First-principles data

ωB97X-D3(BJ) predicts that gaseous TiI4 (name: titanium tetraiodide) has a Hirshfeld charge q(Ti) of 0.17 e and a Hirshfeld net atomic charge on each iodine of -0.04 e.
rev-vdW-DF2 predicts that the dissociation step *NH2NH → *NH2 + *NH on the (110) facet of Mo (remark: not checked against measurements) has a ΔE_rxn (species adsorbed separately) of -2.31 eV.
r2SCAN+rVV10 predicts that a free-standing (100) slab of monoclinic (P21/c) HfO2 with 6 cation layers (with 1 × (O replaced by NH) on each face per 27 Å² cell) (remark: not checked against measurements) has a ⟨M–O⟩ bond length of 2-coordinated surface O atoms of 1.99 Å, an avg. Bader charge of surface O (CN = 2) of -1.24 e, a ⟨M–O⟩ bond length of 4-coordinated surface O atoms of 2.22 Å, an avg. Bader charge of surface O (CN = 4) of -1.38 e, an average M–OH bond length for surface OH coordinated to 2 cations of 2.14 Å and an average q_Bader of surface OH bound to 2 cations of -0.69 e.
ωB97M-V//r2SCAN+rVV10 predicts that SiF4 on the wurtzite ZnO(10-10) facet, hydroxylated with 3.0 terminal and 3.0 bridging OH per nm² and carrying 3.0 H2O per nm² (coverage 0.75 per nm², intact) (remark: not checked against measurements) has an electronic adsorption energy ΔE_ads, exothermic negative of -0.95 eV.